PET-MAD-S 1.6 (machine-learned potential) predicts that InGaAlP3 in P3m1, trigonal has a formation energy of -0.51 eV per atom.
DFT-PBEsol predicts that Mn2STe in R-3m, rhombohedral (-2.4% uniaxial strain along [0001]) has a lattice constant a of 3.735 Å, a lattice constant c of 17.61 Å, a density of 6.311 g/cm³, a mean distance to the nearest neighbour of 2.518 Å, a shortest distance from Te to its first shell of neighbours of 2.852 Å and a longest distance from Te to its first shell of neighbours of 2.852 Å.
DFT (LDA) gives YFe2CoH6 in Amm2, orthorhombic a density of states within about 0.2 eV of the Fermi level of 0.640 states/eV per atom, a spin polarisation near the Fermi level of -52.98 % and a largest spin moment on one atom of 1.379 μB.
DFT-PBE gives Ti2Rh3Co3 in P-4m2, tetragonal (+0.5% biaxial strain in the (001) plane) a strain normal to the (001) plane of -0.556 %.
rev-vdW-DF2 gives SnSSe in Cm, monoclinic a calculated smallest direct gap of 0.700 eV.
DFT-PBEsol gives Mo2S3Se in P3m1, trigonal (+3% biaxial strain in the (0001) plane, other dimensions held) (remark: doubtful: the gap is so narrow that the bands may be inverted) an electron effective mass of 0.58 electron masses.
revPBE gives KNaH2Se2 in Pm, monoclinic (remark: doubtful: it includes the strain energy of another functional's geometry) a formation energy of -0.67 eV per atom.
MACE-MPA-0 (machine-learned potential) predicts that TaMn4Al8 in I4/mmm, tetragonal (remark: without LO-TO splitting) has a highest zone-center phonon of 353 cm⁻¹.
WC predicts that Pb3HfZr2O9 in Cmmm, orthorhombic has a volume of 14.2 Å³ per atom.
PW91 predicts that Ta2NbWS8 in P2/m has a density of states within about 0.4 eV of the Fermi level of 0.581 states/eV per atom.
As measured, unstrained Na2MoO4 (Fd-3m) has an optical gap of 4.57 eV (absorption edge from [F(R)hv]^2 plot, UV-Vis diffuse reflectance). LAK gives cubic Na2MoO4 (-0.5% uniaxial strain along [001]) a calculated smallest direct gap of 4.851 eV.
SevenNet-0+D3(BJ) (machine-learned potential) gives Si4N4SO in Cm, monoclinic a bulk modulus of 118 GPa.
SevenNet-0 (machine-learned potential) gives KAlTi2O6 in Pmm2, orthorhombic (remark: doubtful: it relaxed to a cell whose proportions differ from the given one's by over 8%) a bulk modulus of 38 GPa.
DFT-PBE gives TiGe in F-43m (on the lattice of PbGe) a shear modulus (Hill average) of 9.27 GPa, a Young's modulus (Hill average) of 22.76 GPa, an elastic constant C11 of 25.42 GPa, an elastic constant C12 of 8.15 GPa and an elastic constant C44 of 9.72 GPa.
EAM (force field) predicts that PtAgCuAl in Pmmm, orthorhombic (+2.4% uniaxial strain along [001]) (remark: doubtful: it relaxed to a cell whose proportions differ from the given one's by over 8%) has a volume of 14.7 Å³ per atom.
PBE0 gives RbMgBi in P4/nmm, tetragonal (on the lattice of KMgBi) a calculated smallest direct gap of 1.846 eV.